First-principles data

Within r2SCAN meta-GGA, Hf3Si5 (Cmcm) is found to have a density of 8.58 g/cm³, an energy above competing phases of 10 meV/atom, a cohesive energy of 5.94 eV/atom and a states at Fermi level of 0.19 per eV per atom.
Within r²SCAN+U, LiCuMgCrO4 (P2/m) is found to have a gain of a spin spiral over the lowest collinear order of 0.0 meV per magnetic atom, a twist of the spin spiral of 0 ° per nm, an angle from collinear of the spiral's nearest spins that turn of 0.00 ° and a share of a twist's cost that competing couplings take away of 60 %.
Fe4GeO8 (R3m) was studied in r2SCAN meta-GGA, where its formation energy equals -1.62 eV/atom.
VCu (P4/mmm) was studied in r2SCAN meta-GGA, where its calculated band gap equals 0.00 eV.
Within r2SCAN meta-GGA, SmAgUO5 (P21/c) is found to have a volume of 15.0 Å³/atom.
Measurements on Tl2Ge2S5 (monoclinic) find a density of 4.96 g/cm³ (directly measured density). Tl2Ge2S5 (C2/c) was studied in r2SCAN meta-GGA, where its density equals 4.83 g/cm³, its energy above competing phases equals -23 meV/atom and its cohesive energy equals 3.46 eV/atom.
Within r2SCAN meta-GGA, Zr3TaRe4 (Im-3m) is found to have a shear modulus of 96 GPa and a Young's modulus of 253 GPa.
Within the learned potential PET-MAD, at its own relaxed structure and not DFT's, CuSnP (P21/c) is found to have a volume in a learned potential, at its own relaxed structure of 21.81 Å³ per atom, a formation energy in a learned potential, at its own relaxed structures of 0.052 eV per atom and an energy above rivals in a learned potential, at its own relaxed structures of 142 meV per atom.
TiNb4Te8 (P63/mmc) was studied in GGA-PBEsol, where its calculated band gap equals 0.00 eV.
Mo2NF3 (Amm2) was studied in r²SCAN+U, where its largest atomic moment equals 1.55 μB and its magnetisation equals 0.00 T.
Within r2SCAN meta-GGA, Ta7Si (C2/m) is found to have a formation energy of -0.19 eV/atom.
MoNi2Cu (Pmmn) was studied in r2SCAN meta-GGA, where its formation energy equals -0.02 eV/atom.